Simulation summary

Li2Cs3Br5 (#44) by r2SCAN (remark: without LO-TO splitting) → highest optical phonon frequency at Γ 362 cm^-1
Rb2BiSbO4 (C2), -3% uniaxial strain along [100] by CHGNet 0.3.0+D3(BJ) (machine-learned potential) → strain-induced change in total energy 1.595 meV atom⁻¹, uniaxial stress σ (positive in tension) -0.873 GPa
Al2Ga2As3Sb (#42) by PET-MAD-S 1.6 (machine-learned potential) → bulk modulus K 63 GPa
PbSnSr6NF (#216) by SevenNet-0+D3(BJ) (machine-learned potential) (remark: without LO-TO splitting) → highest optical phonon frequency at Γ 338 cm^-1